Simulation summary

| Formula | Space group | Functional | Remark | Formation energy referenced to the Cm phases of WSSe and NbSSe [meV atom⁻¹] |
|---|---|---|---|---|
| WNb3S4Se4 | Cm | GGA-PBE | doubtful: it includes the strain energy of another functional's geometry | 11.38 |